Simulation summary

B19 VPt
functional: r²SCAN
E_f: -0.60 eV/atom

LiO2Cl in C2/c
functional: MACE-MPA-0 (machine-learned potential)
E_f: -0.85 eV/atom

Ti6InSn in P-6m2
functional: SCAN+rVV10
E_f: -0.32 eV/atom

CsO4I in I41/amd
functional: r²SCAN
E_f: -0.78 eV/atom

BaPtO3 in P63mc
functional: SevenNet-0+D3(BJ) (machine-learned potential)
E_f: -1.51 eV/atom

NbPt in Pmma
functional: mBEEF
E_f: -0.75 eV/atom

RbMgSbI6 in P312
functional: HSE
E_f: -1.00 eV/atom

Zr2WN3 in P-3m1
functional: rev-vdW-DF2
remark: doubtful: it includes the strain energy of another functional's geometry
E_f: -1.33 eV/atom

ordered Sn0.8Ge0.2Te in I4
functional: r²SCAN
E_f: -0.21 eV/atom

MgTiRuIr in F-43m
functional: HSE
E_f: -0.73 eV/atom

LaTlOSe2 in Aem2
functional: r²SCAN
E_f: -1.84 eV/atom

TiCo4Pt in F-43m
functional: LDA
remark: doubtful: it includes the strain energy of another functional's geometry
E_f: -0.26 eV/atom